VNiSbO<sub>6</sub> in P-31c; r²SCAN+U (remark: has imaginary modes); wavenumber of the most imaginary phonon mode: -45 cm-1; phonon cutoff frequency: 711 cm-1
AgY<sub>2</sub>F<sub>7</sub> in R-3m, holes; HSE06 + spin-orbit coupling (remark: The holes are so heavy that they may hop rather than move in bands, which the calculation assumes); thermopower at 900 K for a doping level of 1e+18 cm⁻³: 840 μV/K; thermopower at 900 K for a doping level of 1e+19 cm⁻³: 641 μV/K; thermopower at 900 K for a doping level of 1e+20 cm⁻³: 443 μV/K; thermopower at 900 K for a doping level of 1e+21 cm⁻³: 248 μV/K
Li8PbO6 in R-3; r2SCAN meta-GGA; u<sub>rms</sub>,∥c(Li, 298 K): 0.115 angstrom; rms displacement of Li perpendicular to c at 298 K: 0.113 angstrom; u<sub>rms</sub>,∥c(Pb, 298 K): 0.061 angstrom; rms displacement of Pb perpendicular to c at 298 K: 0.064 angstrom; u<sub>rms</sub>,∥c(O, 298 K): 0.086 angstrom; rms displacement of O perpendicular to c at 298 K: 0.085 angstrom
Ca6MnN5 in P63/mcm; r²SCAN and PBEsol+U; ε<sub>inf</sub>: 6.11; ionic contribution to the dielectric constant: 7.97; index of refraction: 2.47; n<sub>max</sub> − n<sub>min</sub>: 0.019; sub-bandgap reflectance: 0.180; electronic polarizability volume: 30.6 Å³ per formula unit
AuO<sub>2</sub>F in C222<sub>1</sub>; r²SCAN+rVV10 (remark: has imaginary modes); wavenumber of the most imaginary phonon mode: -27 cm-1; phonon cutoff frequency: 1108 cm-1
Zn2SnGeP4 in I-4; r2SCAN meta-GGA; total (electronic + ionic) dielectric constant: 12.6
Lu<sub>2</sub>Ba<sub>3</sub>O<sub>6</sub> in I4/mmm, Lu 4d core level, reference: lutetium, in space group 194; r2SCAN meta-GGA; core-level shift (CLS): -1.72 eV; core-level shift excluding final-state screening: -3.50 eV; final-state contribution to the core-level shift: 1.77 eV
BeSiAsP in Cc; r2SCAN meta-GGA (remark: signs depend on the cell's orientation); piezoelectric strain coefficient d<sub>31</sub>: 0.9 pC/N; piezoelectric strain coefficient d<sub>32</sub>: -0.9 pC/N; piezoelectric strain coefficient d<sub>33</sub>: 0.0 pC/N; piezoelectric strain coefficient d<sub>35</sub>: -0.1 pC/N
MnBO3 in C2/c; r²SCAN+U; net magnetic moment μ: 0.80 μB per atom
SnCrCuS<sub>4</sub> in Imma, absolute temperature 600 K; r2SCAN meta-GGA; a-axis κ<sub>ph</sub> within one 100 nm crystallite: 2.4 W/(m·K); κ<sub>L</sub> along b in a single 100 nm grain: 2.3 W/(m·K); lattice contribution to the thermal conductivity along c within one grain of size 100 nm: 2.0 W/(m·K)
CsCl-type ZnZr, holes; r²SCAN + spin-orbit coupling (remark: The undoped crystal's own electrons and holes change the coefficient by 10 μV/K or more up to 10²¹ per cm³ at 300 K, up to 10²¹ at 600 K and up to 10²¹ at 900 K, and the second set's often at heavier doping and lower temperature too. Those values hang on the overlap, and on giving electrons and holes the same relaxation time. HSE06 gives these bands no gap); (PF/τ)_max (300 K): 14 ×10¹⁰ W/(m K² s); (PF/τ)_max (600 K): 29 ×10¹⁰ W/(m K² s); (PF/τ)_max (900 K): 23 ×10¹⁰ W/(m K² s)
pyrite-type plumbic oxide in Pa-3, absolute temperature 600 K; r2SCAN meta-GGA; median phonon mean free path for heat conduction: 3.3 nm; median group velocity v<sub>g</sub> of the heat carriers: 2.1 km s⁻¹; median relaxation time of heat-carrying phonons: 1.8 ps
Ag<sub>3</sub>SiF<sub>7</sub> in Cm; r²SCAN + spin-orbit coupling (remark: The undoped crystal's own electrons and holes change the coefficient by 10 μV/K or more up to 10¹⁸ per cm³ at 900 K, and the second set's often at heavier doping and lower temperature too. Those values hang on the gap, and on giving electrons and holes the same relaxation time. r2SCAN usually makes a gap too narrow. HSE06 gives these bands a gap of 2.96 eV; The holes are so heavy that they may hop rather than move in bands, which the calculation assumes); thermoelectric power of the undoped crystal at 900 K with density-of-states scattering: -882 μV/K
Cu<sub>2</sub>AgPSe<sub>4</sub> in I-42m, electrons; HSE06 + spin-orbit coupling; (PF/τ)_max (300 K): 4.7 ×10¹⁰ W/(m K² s); (PF/τ)_max (600 K): 15 ×10¹⁰ W/(m K² s); (PF/τ)_max (900 K): 28 ×10¹⁰ W/(m K² s)
SnHfS<sub>3</sub> in Pnma, absolute temperature 300 K; r²SCAN+rVV10; a-axis κ<sub>ph</sub> within one 100 nm crystallite: 0.62 W/(m·K); κ<sub>L</sub> along b in a single 100 nm grain: 3.5 W/(m·K); lattice contribution to the thermal conductivity along c within one grain of size 100 nm: 0.50 W/(m·K)
ErPO4 in I41/amd, at 600 K; r2SCAN meta-GGA; κ<sub>L</sub>,a: 7.0 W/(m·K); κ<sub>L</sub>,b: 7.0 W/(m·K); κ<sub>L</sub>,c: 9.2 W/(m·K)